Q: What does r2SCAN meta-GGA give for CsKNa2Li12Si4O16 (I4/m, tetragonal)?
A: The V/N is 10.7 A^3/atom.

Q: What does r2SCAN meta-GGA give for Sr4HfIr2TaO12 (R-3, rhombohedral)?
A: The magnetization M is 0.05 Bohr magnetons per atom.